Calculated properties

Formula  Case  Theory  Remark  Result
Ge(100)-2×1 with each dimer capped by one SH and one H and all SH aligned along one side of the row  etch step (*Ge)2(*GeH)Ge(SH) + HCl(g) → (*Ge)2(*GeH)GeCl + H2S(g) (HCl replacing SH), at the Ge (initially S 2.27 Å, Ge 2.45/2.46/2.51 Å) where the 2.27 Å bond breaks, 1.28 nm² cell area  r²SCAN+rVV10  -  ZPE correction to the activation energy from the adsorbed state 0.00 eV; vibrational zero-point correction to the saddle-point energy relative to the infinitely separated reactants 0.05 eV; ZPE correction to the reactant adsorption energy 0.05 eV; zero-point energy correction to the reaction energy from separated reactants to separated products 0.00 eV
α-cristobalite SiO2(101) slab with 4.9 single Si–OH groups per square nanometer of surface  reaction B-O-H* + SiH3(NiPr2) → B-O-SiH3* + HNiPr2 (next cycle's ligand exchange; following O-H* + BCl3 → O-BCl2* + HCl and then O-BCl2* + H2O → O-BCl(OH)* + HCl and then O-BCl(OH)* + H2O → O-B(OH)2* + HCl; the grafted B is bonded to one O of the surface), in-plane supercell area of 1.63 nm²  r²SCAN+rVV10  -  zero-point energy correction to the activation barrier from the adsorbed state 0.04 eV; ΔE_ZPE of the TS, referenced to infinitely separated reactants 0.05 eV; zero-point energy correction to the adsorption energy before reaction 0.02 eV; zero-point energy correction to the reaction energy (separated reactants to separated products) 0.01 eV
bare Al(111)  reaction NH3 → NH2* + H* (dissociative adsorption), 1.10 nm² cell  r²SCAN+rVV10  -  zero-point energy correction to the activation energy from the adsorbed state -0.26 eV; ZPE contribution to the saddle-point energy relative to the separated reactants -0.16 eV; zero-point energy correction to the adsorption energy before reaction 0.10 eV; zero-point energy correction to the reaction energy from the separated reactants to the product -0.13 eV
bare GaAs(110)  etch step *GaF + HF(g) → *GaF-F + H (on 1 As) (HF splitting its H-F bond; once the site has reacted with 1 HF), 1.35 nm² cell  r²SCAN+rVV10  the saddle covers only a later part of the step  ZPE correction to the activation energy from the adsorbed state -0.11 eV; vibrational zero-point correction to the saddle-point energy relative to the infinitely separated reactants -0.09 eV
clean GaN (10-10) facet  reaction N2H4(g) → NH2* + NH2* (dissociative adsorption; NH2 goes to the Ga atom and NH2 to the N atom) at two top atoms that face each other across a trough (bare Ga and bare N), A = 1.32 nm² per surface cell  r²SCAN+rVV10  -  zero-point energy correction to the activation energy from the adsorbed state -0.15 eV; ZPE contribution to the saddle-point energy relative to the separated reactants -0.07 eV; zero-point energy correction to the adsorption energy before reaction 0.08 eV; zero-point energy correction to the reaction energy from the separated reactants to the product 0.03 eV
otherwise clean GaN(10-10) surface  reaction NH3(g) + CH3* → NH2* + CH4(g) (exchange with a surface group; the molecule's H atom bonds to the surface group's C atom, and the rest of the molecule stays on the surface) at a surface In atom next to N, H bonded to a neighbouring N, A = 1.32 nm² per cell  r²SCAN+rVV10  -  zero-point energy correction to the activation energy from the adsorbed state -0.15 eV; ZPE contribution to the saddle-point energy relative to the separated reactants -0.02 eV; zero-point energy correction to the adsorption energy before reaction 0.13 eV; zero-point energy correction to the reaction energy from the separated reactants to the separated products 0.05 eV
hydroxylated monoclinic ZrO2(-111), with 4.5 bridging OH per nm²  reaction O-Ti(OiPr)3* + H2O → O-Ti(OH)(OiPr)2* + iPrOH (co-reactant's ligand exchange; following O-H* + Ti(OiPr)4 → O-Ti(OiPr)3* + iPrOH; the grafted Ti is bonded to two O of the surface), 1.33 nm² cell  r²SCAN+rVV10  -  zero-point energy correction to the activation barrier from the adsorbed state -0.06 eV; ΔE_ZPE of the TS, referenced to infinitely separated reactants 0.02 eV; zero-point energy correction to the adsorption energy before reaction 0.08 eV; zero-point energy correction to the reaction energy (separated reactants to separated products) 0.03 eV
amorphous HfO2 with 6.7 OH per nm²  reaction O-AlMeCl* + H2O → O-AlCl(OH)* + CH4 (co-reactant's ligand exchange; following O-H* + AlMe2Cl → O-AlMeCl* + CH4; the grafted Al is bonded to one O and one OH of the surface), 1.19 nm² cell  r²SCAN+rVV10  one patch of a glass that a learned potential made  zero-point energy correction to the activation barrier from the adsorbed state -0.10 eV; ΔE_ZPE of the TS, referenced to infinitely separated reactants 0.01 eV; zero-point energy correction to the adsorption energy before reaction 0.11 eV; zero-point energy correction to the reaction energy (separated reactants to separated products) 0.07 eV